When the elementary step CH₃C(CH₃)CH₃* → CH₃C(CH₂)CH₃* + H* on β-Mo₂N(001) (Mo/N termination) is calculated with RPBE//rev-vdW-DF2, the activation energy from the adsorbed reactant is 0.59 eV.

When the aqueous Ga–Sb oxidation reaction between H₂O₂ and the Ga(OH)₂(H₂O)–SbH₂ molecular cluster model of GaSb (3 further explicit waters, etchant at 1 mol/L, multistep oxidation) is calculated with LC-ωPBE-D3(BJ)/SMD//B3LYP-D4 (remark: this method missed its lab check; the change with temperature is unreliable; B3LYP-D4 and ωB97M-V disagree, so the saddle may be misplaced; the metal has fewer neighbors than in many solids, so may react far more easily than its film; the metal may hold too few waters; ωB97M-V's barriers on metals are below measured ones), the log₁₀(k_TST/s⁻¹) per bond (80 °C, [etchant] = 1 M) is -8.3.

We ran LAK on r²SCAN geometries on a Ga atom (bonded to 4 O; 2.61 Å from the defect) at interstitial H (charge +1; as a hydroxyl; nearest metals In at 2.3 Å, Ga at 2.6 Å, In at 2.6 Å, In at 2.7 Å and Ga at 2.9 Å) in In-Ga-Zn oxide (amorphous, 2:2:1 metal atomic ratio) (remark: such values missed their lab check; a learned potential made the glass) and found that its nuclear quadrupole coupling constant C_Q of ⁷¹Ga is 11.9 MHz.

We ran PBE0-D3(BJ)//ωB97X-D3(BJ) on dissociative electron ionisation of isolated PH₂(SiH₃) (products: PH₂, SiH₃⁺, 2 e⁻) (remark: not checked against measurements) and found that its reaction threshold energy from thermochemistry at 0 K is 11.17 eV.

When the point defect V_O in θ-Al₂O₃ in C2/m, No. 12 (charge +1, spin 1/2, on the O site with 3 Al at a mean 1.83 Å, about Cs symmetry, nucleus: Al with 3 O at 1.74 to 1.77 Å, with the most spin) is calculated with HSE06 (remark: this charge is never the stable one; the isotropic part lacks core polarization), the ²⁷Al isotropic hyperfine coupling constant is 448 MHz and the ²⁷Al anisotropic hyperfine constant b (A∥ = a + 2b) is 28.0 MHz.

When the surface reaction Al(CH₃CH(CH₂)CH₃)3(ads) + TiF₄(ads) → Al(CH₃CH(CH₂)CH₃)3F(ads) + TiF₃(ads) on Al-terminated γ-TiAl(110) is calculated with RPBE//rev-vdW-DF2 (remark: this method puts whole depositions too far uphill; may include the slab's own magnetism), the ΔE_rxn (species adsorbed separately) is -0.01 eV.

We ran r²SCAN+rVV10 on a Si atom (in C3H9Si; bonded to 3 C, and to O of the surface) of reacted SiHMe3 (split into C3H9Si (on O) and H (on Zr)) on bare monoclinic ZrO2(-111) (coverage 0.75 per nm²) (remark: other products may be lower) and found that its Si-C bond length (min) is 1.86 Å, its d_max(Si–C) is 1.87 Å, its bond length between adsorbate Si and surface O is 1.66 Å and its Δz above the uppermost heavy atom of the adsorbate-free surface is 1.7 Å.

We ran transition-state theory on HSE06-D3(BJ)//r²SCAN+rVV10 on the reaction Ru(PhEt)(Et-chd·H)* + H2 → RuH(PhEt)(Et-chd·H)* + H* (with that H on an atom that held the fragment) on methylated amorphous SiO2 (a model of SiOCH), with 2.8 Si-CH3 and 1.4 OH per nm², carrying the product of O-H* + Ru(PhEt)(Et-chd) → O-Ru(PhEt)(Et-chd·H)* (1.45 nm² cell, gas at 10 Pa) (remark: not checked against measurements; a by-product's leaving isn't counted; a lower path may exist; a product has no bond to the surface, and might desorb; one patch of a glass that a learned potential made; other bonds change too; the product can fall back, so it assumes a further step that takes 1 s; the slab may have a lower form) and found that its base-10 logarithm of the per-site net rate in s⁻¹ at 150 °C, assuming no competing reactions is -10.9, its base-10 logarithm of the per-site net rate in s⁻¹ at 250 °C, assuming no competing reactions is -8.2, its base-10 logarithm of the per-site net rate in s⁻¹ at 350 °C, assuming no competing reactions is -6.4 and its base-10 logarithm of the per-site net rate in s⁻¹ at 450 °C, assuming no competing reactions is -5.9.